TM predicts that Sc_Cd in chalcopyrite cadmium germanium diarsenide (space group #122) (on 1 of 10 sublattice sites) (remark: doubtful: it includes the strain energy of another functional's geometry) has a substitution energy of -0.64 eV.
PET-MAD-S 1.6 (machine-learned potential) gives neutral Ti_Nb (next to 8 Nb) in TiNb3 (space group #225) (Ti-rich limit, 32-atom supercell) a formation energy of 0.34 eV.
HSE06 gives Ti4Mo (space group #87) a density of states within about 0.2 eV of the Fermi level of 1.121 states/eV per atom.
N12 predicts that Fe_Ni (12-fold site) in Ca3Ni7B2 (space group #12) (on 1 of 21 sublattice sites) has a density of states within about 0.4 eV of the Fermi level of 0.482 states/eV per atom, a spin polarisation near the Fermi level of -13.43 %, a net spin moment of the cell of 1.485 μB and a largest spin moment on one atom of 1.519 μB.
SevenNet-0 (machine-learned potential) gives Ag3Al5 (space group P3m1) a formation energy of -0.03 eV/atom.
PBEsol gives neutral V_Pd (site 1 of 5) in Pd12In3Sb (space group #123) (32-atom supercell) a density of states within about 0.4 eV of the Fermi level of 0.626 states/eV per atom.
r2SCAN predicts that Rh2NiGa3(110) (space group #123) (8.5-Å-thick slab) has a density of states within about 0.2 eV of the Fermi level of 0.391 states/eV per atom.
r2SCAN predicts that Ga_Ni in Ni(dca)2 (NiC4N6) (space group #136) (on 1 of 4 sublattice sites) has a substitution energy of 0.39 eV.
AM05 predicts that Ba2Hf3O8(110) (space group #12) (11.4-Å-thick slab) has an ionization energy of 4.60 eV.
PBEsol0 predicts that Y2CS (space group #194) has a theoretical widest gap near the Fermi level of 1.220 eV and a theoretical gap between filled and empty levels of 1.220 eV.
r2SCAN gives BaSr3RhAu (space group Pmm2) a density of states within about 0.4 eV of the Fermi level of 0.476 states/eV per atom.
r2SCAN gives MgCdGa7 (space group Imm2) a density of states within about 0.4 eV of the Fermi level of 0.341 states/eV per atom, a highest zone-centre vibration of the computed cell of 214.2 cm⁻¹ and an energy of mixing from MgCd8 and MgGa8 in the I4/mmm structure of 10.42 meV/atom.
r2SCAN predicts that Fe_V (site 1 of 3) in TiV3O8 (space group #1) (on 1 of 9 sublattice sites) has a substitution energy of 3.00 eV.
HSE06+D3(BJ) predicts that ordered ZrSe0.75Te1.25 (space group #6) (remark: doubtful: it includes the strain energy of another functional's geometry) has a formation energy of -1.21 eV/atom.
r2SCAN predicts that ScTa5Nb10C8 (space group #156) (pair in the middle configuration) has a density of states within about 0.4 eV of the Fermi level of 0.442 states/eV per atom.
WC gives neutral V_P (site 3 of 4) in InGa6P7 (space group #44) (28-atom cell, μi = μi(pure element)) (remark: doubtful: it includes the strain energy of another functional's geometry) a formation energy of 2.61 eV.
r²SCAN+SOC predicts that In2Te (space group #164) (remark: doubtful) has a density of states within about 0.4 eV of the Fermi level of 0.272 states/eV per atom.
MACE-MPA-0 (machine-learned potential) predicts that the (010) surface of Pd4Au3 (space group Immm) (7.9 Å film) has a surface energy of 1.37 J/m2.
HSE06+D3(BJ) gives Cl_S (site 3 of 4) in PtSTe (space group #6) (on 1 of 16 sublattice sites) (remark: doubtful: it relaxed to a cell whose proportions differ from the given one's by over 8%) a density of states within about 0.4 eV of the Fermi level of 0.249 states/eV per atom.
PBEsol gives a (001)-oriented surface of nickel tungsten oxide (NiWO4) (space group #14) (5.0-Å-thick slab) a surface energy of 0.95 J/m2.
HSE12s predicts that YPdAs2(100) (space group #129) (12.0-Å-thick slab) has a density of states within about 0.2 eV of the Fermi level of 0.407 states/eV per atom.
PBEsol predicts that Au_Al in B2 IrAl (space group #221) (on 1 of 16 sublattice sites) has a substitution energy of 2.94 eV.
rev-vdW-DF2 gives Pb_Ga (site 3 of 7) in Ga7P2As4Sb (space group #160) (on 1 of 21 sublattice sites) (remark: doubtful: it includes the strain energy of another functional's geometry) a substitution energy of 1.79 eV.
BEEF-vdW gives Ag6SnSb (space group P4/mmm) a density of states within about 0.4 eV of the Fermi level of 0.276 states/eV per atom.
r2SCAN gives LaY5Al4 (space group #123) a lattice constant a of 3.586 Å, a lattice constant c of 20.16 Å, a density of 4.429 g/cm³, a mean distance to the nearest neighbour of 3.161 Å and a shortest distance between two atoms of 3.109 Å.
HSEsol predicts that SrIrNiZn(11-20) (space group #160) (4.2-Å-thick slab) has a theoretical band gap of 0.00 eV.
PBEsol gives Zr4Ag(101) (space group #139) (9.4-Å-thick slab) a density of states within about 0.2 eV of the Fermi level of 1.266 states/eV per atom.
r2SCAN predicts that Mg_Al (site 2 of 4) in ordered In0.2Al0.8P0.2As0.8 (space group #44) (on 1 of 20 sublattice sites) has a substitution energy of 0.92 eV.
r2SCAN gives a (010)-oriented surface of gallium sesquioxide (Ga2O3) (space group #60) (7.5-Å-thick slab) an ionization energy of 6.83 eV.
r2SCAN gives In_Sn in MgCo2Sn (space group #123) (on 1 of 8 sublattice sites) a lattice constant a of 4.247 Å, a lattice constant c of 3.163 Å, a mean distance from the doped site to its 14 nearest neighbours of 2.832 Å and a change in volume per atom of 3.114 %.
r2SCAN predicts that the (11-20) surface of InSnBi (space group P3m1) (5.1 Å film) has a surface energy of 0.24 J/m2.
HSE06 gives Ga2Al2NP3 (space group #8) a theoretical band gap of 1.05 eV.